Calculated properties

Task: estimate the PBEsol result for ScBiO3 in Cc.
Answer: shortest distance from Bi to its first shell of neighbours 2.189 Å and longest distance from Bi to its first shell of neighbours 2.467 Å

Task: estimate the r²SCAN result for CoAuBi3 in P21/m.
Answer: shortest distance from Bi to its first shell of neighbours 2.681 Å and longest distance from Bi to its first shell of neighbours 2.983 Å